| crystal | space group | case | method | remark | result |
|---|---|---|---|---|---|
| tetragonal Ti2CN | P4/mmm | (001) biaxial strain, ε = +3% | LDA (VWN) | doubtful: it includes the strain energy of another functional's geometry | strain energy 52.12 meV/atom |
| tetragonal GeYSbS4 | I-4m2 | - | MACE-MPA-0 (machine-learned potential) | - | E_f -0.81 eV per atom |
| trigonal HfZr3Se8 | P-3m1 | - | PBE+D3(BJ) | - | a-axis lattice constant 7.469 Å; unit cell dimension c 6.047 Å; calculated density 6.162 g/cm3; average nearest-neighbour interatomic distance 2.675 Å; shortest Hf–neighbor distance in the first coordination shell 2.669 Å; d_max from Hf to its first coordination shell 2.669 Å |
| monoclinic YSc4In2N7 | Cm | - | LDA | doubtful | orientationally averaged effective hole mass (harmonic average) 0.464 m₀ |
| monoclinic AlB2N3 | Cm | P = 6 GPa | HSE06@PBE | - | computed smallest valence-to-conduction band gap at the same k-point 4.740 eV |
| cubic AuCu2 | Fd-3m | - | GGA-PBE | - | volume 14.1 Å³ per atom |
| ZrSe2 | - | 2D sheet | r²SCAN | - | computed smallest valence-to-conduction band gap at the same k-point 1.406 eV |
| rhombohedral LaN3O6 | R3m | (0001) biaxial strain, ε = -2.4% | GGA-PBEsol | - | volume 12.8 Å³ per atom |
| Au7Zn | P2/m | - | GGA-PBE | - | density of states N(E) averaged over approximately E_F ± 0.2 eV 0.287 states/eV per atom |
| rhombohedral In3AlO6 | R3 | (0001) biaxial strain, ε = +1.6% | GGA-PBE | - | computed smallest valence-to-conduction band gap at the same k-point 1.967 eV |
| BiSb | R3m | - | PET-OMAD-S (machine-learned potential) | - | elastic modulus C44 27.17 GPa |
| tetragonal BaSrZr2O6 | P4/mmm | +5.4% [100]/[001] shear strain | r2SCAN+rVV10 | - | orientationally averaged effective hole mass (harmonic average) 1.351 m₀ |